Relaxed structures from a DFT study of the aqueous cleavage of the Sc-N bond of Sc(OH)F(H2O)-NHSc(OH)2(H2O) (a cluster model of ScN) by H3PO4; 3 further explicit waters

They can include metastable forms and fragments. Learned potentials proposed many of the starting structures.

The reactants' complex (1 F, 17 H, 1 N, 12 O, 1 P and 2 Sc atoms, singlet), relaxed in B3LYP-D4 in a continuum of water:
34
pbc="F F F"
O -1.834 -1.338 -1.229
Sc -1.78 0.718 -0.449
O -3.633 1.077 -0.88
O -1.13 2.493 0.356
N -1.527 -0.211 1.532
Sc 0.487 -0.214 2.265
O 1.917 0.319 0.824
O 0.099 1.897 2.528
F 0.819 -0.577 4.104
O 0.432 -2.546 -0.902
P 1.565 -1.992 -1.792
O 2.67 -1.349 -0.972
O 2.302 -3.27 -2.483
O 1.001 -1.122 -2.906
O -0.294 0.918 -1.999
O 1.372 2.58 -0.551
O 0.767 -2.218 1.598
H -0.97 -1.861 -1.122
H -4.151 1.859 -0.649
H -1.704 3.273 0.351
H 0.836 2.498 2.718
H -1.905 -1.162 1.513
H 1.817 1.191 0.36
H -0.401 2.269 1.717
H 2.229 -0.356 0.119
H 0.186 0.104 -2.383
H -2.55 -1.911 -0.915
H 1.718 -3.767 -3.079
H 0.411 1.557 -1.762
H -2.117 0.315 2.186
H 1.857 3.416 -0.611
H 0.471 2.785 -0.177
H 0.402 -2.966 2.095
H 0.638 -2.409 0.594

An intermediate (1 F, 17 H, 1 N, 12 O, 1 P and 2 Sc atoms, singlet), relaxed in B3LYP-D4 in a continuum of water:
34
pbc="F F F"
O 1.024 -2.446 0.859
Sc -0.706 -2.009 -0.375
O -1.618 -3.578 -1.059
O -1.749 -1.406 1.271
N -1.263 -0.112 -1.261
Sc -0.122 1.615 -0.508
O -0.274 0.75 1.569
O 1.1 3.117 0.594
F -0.162 2.685 -2.109
O 3.23 1.644 0.869
P 2.999 0.456 -0.036
O 1.662 0.612 -0.826
O 3.073 -0.911 0.612
O 4.174 0.552 -1.149
O 0.916 -1.761 -1.887
O -3.532 0.61 1.231
O -1.994 2.522 0.216
H 0.867 -2.55 1.81
H -1.478 -4.036 -1.899
H -1.865 -2.004 2.024
H 1.979 2.662 0.797
H -2.258 0.071 -1.099
H 0.565 0.558 2.014
H 0.753 3.442 1.439
H -0.823 -0.09 1.625
H 1.329 -0.887 -1.66
H 1.835 -1.831 0.764
H 4.198 -0.212 -1.75
H 1.637 -2.411 -1.872
H -1.151 -0.139 -2.279
H -2.94 -0.194 1.238
H -4.275 0.379 0.653
H -2.633 1.848 0.603
H -2.502 3.053 -0.417

An intermediate (1 F, 17 H, 1 N, 12 O, 1 P and 2 Sc atoms, singlet), relaxed in B3LYP-D4 in a continuum of water:
34
pbc="F F F"
O 0.799 -1.489 -3.917
Sc 0.273 -1.043 -2.099
O -0.577 -2.352 -0.564
O 2.132 -1.896 -1.265
N 0.881 0.911 -1.408
Sc 0.154 1.402 0.635
O -1.776 1.239 -0.334
O 0.923 3.429 0.227
F -0.736 2.279 2.168
O 1.448 -0.819 3.482
P 1.5 -0.65 1.904
O 1.959 0.79 1.559
O 0.04 -0.622 1.349
O 2.352 -1.759 1.358
O -3.203 -2.239 -1.278
O -0.021 1.137 4.493
O -1.646 -0.352 -2.36
H 0.303 -1.31 -4.728
H -0.425 -1.837 0.276
H 2.972 -1.619 -1.661
H 2.263 -1.873 -0.267
H 1.901 1.007 -1.417
H -2.586 1.119 0.184
H 1.016 4.072 0.949
H 1.661 3.592 -0.383
H 0.891 -0.106 3.927
H 0.533 1.618 -2.064
H -1.558 -2.447 -0.662
H -2.791 -1.47 -1.76
H -3.799 -1.843 -0.625
H -0.347 1.593 3.68
H -0.818 0.813 4.94
H -1.884 0.093 -3.187
H -1.833 0.631 -1.154

An intermediate (1 F, 17 H, 1 N, 12 O, 1 P and 2 Sc atoms, singlet), relaxed in B3LYP-D4 in a continuum of water:
34
pbc="F F F"
O -2.415 -1.677 0.336
Sc -0.658 -1.729 1.627
O 1.162 -1.076 2.624
O -0.624 -3.634 2.044
N 0.572 -1.776 -0.164
Sc 1.462 0.079 -0.969
O 2.302 0.351 0.874
O -1.865 -1.547 3.544
F 2.856 -0.796 -2.01
O -2.412 0.15 -1.521
P -1.117 0.866 -1.808
O -0.342 1.318 -0.539
O -0.05 0.051 -2.564
O -1.514 2.157 -2.661
O 2.306 2.056 -1.663
O 0.677 3.648 -3.173
O -1.137 0.439 1.746
H -2.675 -2.514 -0.079
H 0.924 3.695 -4.112
H 3.186 2.046 -2.07
H -1.048 -4.113 2.768
H 0.075 -2.248 -0.925
H 2.628 1.211 1.172
H -2.281 -2.332 3.933
H -2.484 -0.813 3.68
H -2.428 -0.976 -0.396
H 1.369 -2.384 0.05
H 1.77 -1.766 2.929
H -0.716 0.939 2.46
H 1.697 -0.464 1.972
H -0.737 2.734 -2.888
H 0.622 4.571 -2.877
H 1.75 2.654 -2.221
H -0.856 0.879 0.882

An intermediate (1 F, 17 H, 1 N, 12 O, 1 P and 2 Sc atoms, singlet), relaxed in B3LYP-D4 in a continuum of water:
34
pbc="F F F"
O -2.409 -1.159 -0.081
Sc -0.778 -1.511 1.387
O 0.75 -1.121 2.688
O -1.036 -3.463 1.518
N 0.629 -1.469 -0.31
Sc 1.744 0.347 -0.735
O 2.026 0.645 1.391
O -2.381 -1.406 3.008
F 3.513 -0.424 -0.947
O -2.493 1.087 -1.387
P -1.191 1.691 -1.87
O -0.057 1.432 -0.838
O -0.753 1.307 -3.267
O -1.375 3.304 -1.935
O 1.553 0.222 -2.917
O 2.693 2.387 -0.988
O -1.093 0.738 1.535
H -2.442 -0.291 -0.603
H 1.296 -1.86 2.991
H 1.669 -0.633 -3.357
H -0.5 -4.109 1.039
H 0.111 -1.734 -1.154
H 2.92 0.806 1.73
H -2.987 -2.16 3.089
H -2.94 -0.613 3.047
H -2.577 -1.868 -0.72
H 1.303 -2.227 -0.161
H 0.653 0.597 -3.201
H -0.582 1.147 2.25
H 1.58 -0.073 1.994
H 3.518 2.48 -1.492
H 2.119 3.114 -1.279
H -1.742 3.68 -1.119
H -0.74 1.136 0.694

The products' complex (1 F, 17 H, 1 N, 12 O, 1 P and 2 Sc atoms, singlet), relaxed in B3LYP-D4 in a continuum of water:
34
pbc="F F F"
O 0.987 -2.459 -2.565
Sc 0.166 -0.853 -1.817
O -0.901 -1.77 -0.154
O 1.695 -0.239 -0.6
N 0.973 0.523 -3.477
Sc -0.267 1.502 2.306
O -1.786 1.651 0.969
O -1.643 1.174 4.033
F 0.013 3.273 3.046
O 1.006 -1.968 3.918
P 1.01 -0.954 2.82
O 1.397 0.488 3.237
O -0.361 -0.694 2.115
O 2.018 -1.47 1.691
O 1.069 1.945 0.633
O -1.565 -1.299 -3.202
O -1.186 0.828 -1.371
H 0.671 -3.055 -3.257
H -0.816 -2.732 -0.064
H -1.792 0.266 4.342
H 1.914 -0.994 0.801
H 0.472 0.412 -4.363
H -2.657 1.298 1.2
H -1.558 1.721 4.83
H 1.957 0.32 -3.675
H 2.576 -0.159 -0.995
H 0.926 1.517 -3.238
H -0.708 -1.376 0.764
H 1.89 2.397 0.879
H 1.349 1.114 0.112
H -2.447 -0.958 -2.988
H -1.696 -2.197 -3.545
H -1.272 1.591 -1.961
H -1.436 1.156 -0.425

The reactants' complex (1 F, 17 H, 1 N, 12 O, 1 P and 2 Sc atoms, singlet), relaxed in B3LYP-D4 in a continuum of water:
34
pbc="F F F"
O -2.056 -1.092 -1.464
Sc -1.796 0.967 -0.709
O -3.609 1.614 -0.914
O -0.687 2.505 0.03
N -1.571 -0.055 1.215
Sc 0.386 -0.064 2.164
O 1.472 0.775 0.453
O 0.034 2.075 2.458
F -0.12 -0.558 3.95
O 0.257 -2.214 -1.196
P 1.326 -1.609 -2.131
O 2.371 -0.811 -1.373
O 2.176 -2.855 -2.749
O 0.676 -0.872 -3.294
O -0.744 1.154 -2.608
O 2.487 -0.161 2.938
O 0.644 -2.024 1.322
H -2.336 -1.17 -2.389
H -3.976 2.473 -0.667
H -0.624 3.366 -0.407
H -0.611 2.336 3.133
H -1.942 -1.006 1.14
H 0.962 1.498 0.028
H -0.302 2.434 1.563
H 1.819 0.161 -0.278
H -0.171 0.358 -2.907
H -1.179 -1.601 -1.392
H 1.633 -3.456 -3.285
H -0.203 1.949 -2.731
H -2.2 0.426 1.869
H 2.71 -0.171 3.882
H 3.22 0.283 2.482
H 1.441 -2.522 1.561
H 0.514 -2.131 0.309
